Simulation summary

* Cu2Sc2STe3 (C2): PBEsol volume 22.2 Å³ per atom
* SnVS3Se (P3m1): optB88-vdW density of states within about 0.2 eV of the Fermi level 0.533 states/eV per atom, spin polarisation near the Fermi level -44.48 %, largest spin moment on one atom 0.672 μB
* PbSr<sub>2</sub>S<sub>4</sub> (P2<sub>1</sub>/m): TM electron effective mass 0.40 electron masses
* PtSrSO<sub>6</sub> (P312): r²SCAN hole mass (harmonic mean over directions) 3.446 m_e
* ordered Al<sub>1.5</sub>In<sub>0.5</sub>S<sub>3</sub> (Cm), +2% biaxial strain in the (001) plane: CAM-B3LYP theoretical band gap 6.35 eV
* Al<sub>3</sub>In<sub>2</sub>As<sub>3</sub>Sb<sub>2</sub> (Imm2): PET-OMat-S (machine-learned potential) bulk modulus 52 GPa
* MgCd4SeTe4 (Imm2): PET-OMat-S (machine-learned potential) bulk modulus 36 GPa
* SrPtSi3 (Fmm2): HSE06 volume 18.4 Å³ per atom